Computed values

When V(O)–Al(Hf) in Hf1 O2 [Pca21] (charge 0, spin 1/2, on the O site with 4 Hf at a mean 2.18 Å, about C1 symmetry, nucleus: Hf with 6 O at 2.03 to 2.21 Å, with the most spin) is calculated with PBEsol on HSE06 geometries (remark: hardly checked against measurements for such a metal; the electron may be partly the host's own; the orbital term is left out, and may be large; the isotropic part lacks core polarization), the isotropic ¹⁷⁷Hf hyperfine coupling a is 147 MHz and the axial ¹⁷⁷Hf hyperfine coupling b (A∥ = a + 2b) is 11.4 MHz.
When N(O)–Mg(Zn) in Ga1 In1 O4 Zn1 [P2/m] (cation-ordered structure, O site coordinated by 2 Ga + 2 Zn, average distance 2.03 Å, total magnetic moment 1 μB for q = +2 and 0 μB for q = +1, metastable configuration for q = +2) is calculated with r²SCAN (remark: one charge is never the lowest (negative U); the pair isn't bound at some charges; from an extrapolated curve; such values missed their lab check), the relaxation energy (charge +2, from the geometry of charge +1) is 1.13 eV and the Huang Rhys factor (charge +2, from the geometry of charge +1) is 28.